Calculations on Ru2CuAl6 in No. 71 with MACE-MPA-0 (machine-learned potential) yield a lowest optical-branch frequency at the BZ center (negative for an imaginary mode) of 103.6 cm⁻¹.
With CHGNet 0.3.0 (machine-learned potential), we obtain for ZrB12 in No. 225 a lowest optical-branch frequency at the BZ center (negative for an imaginary mode) of 43.05 cm⁻¹.
Calculations on MnPt3Pd in No. 44 with MACE-MPA-0 (machine-learned potential) (remark: not the ground state) yield a lowest optical-branch frequency at the BZ center (negative for an imaginary mode) of 65.35 cm⁻¹.
With HSE06, we obtain for CoNi2Ga in No. 123 ((001) in-plane biaxial strain of -1%) a lowest optical-branch frequency at the BZ center (negative for an imaginary mode) of 177.4 cm⁻¹.
Calculations on AgCuIn2S4 in No. 121 with PET-MAD-S 1.6 (machine-learned potential) yield a lowest optical-branch frequency at the BZ center (negative for an imaginary mode) of 44.91 cm⁻¹.
With r²SCAN, we obtain for CaCdPH in No. 166 a lowest optical-branch frequency at the BZ center (negative for an imaginary mode) of 72.37 cm⁻¹.
With HSE06, we obtain for Au2InBi in No. 47 a lowest optical-branch frequency at the BZ center (negative for an imaginary mode) of 20.59 cm⁻¹.
Calculations on PbCd2SeTe2 in No. 139 with PBEsol yield a lowest optical-branch frequency at the BZ center (negative for an imaginary mode) of 28.92 cm⁻¹.
Calculations on Sr2Au3ZnGa4 in No. 115 with r²SCAN yield a lowest optical-branch frequency at the BZ center (negative for an imaginary mode) of 22.49 cm⁻¹.
Calculations on Cu2Cd2SSe3 in No. 65 with PET-MAD-S 1.6 (machine-learned potential) yield a lowest optical-branch frequency at the BZ center (negative for an imaginary mode) of -182.1 cm⁻¹.
Calculations on In2Al3P5 in No. 160 with PET-OMat-S (machine-learned potential) yield a lowest optical-branch frequency at the BZ center (negative for an imaginary mode) of 43.15 cm⁻¹.
With PET-MAD-S 1.6 (machine-learned potential), we obtain for GeGa2S4 in No. 12 a lowest optical-branch frequency at the BZ center (negative for an imaginary mode) of -55.00 cm⁻¹.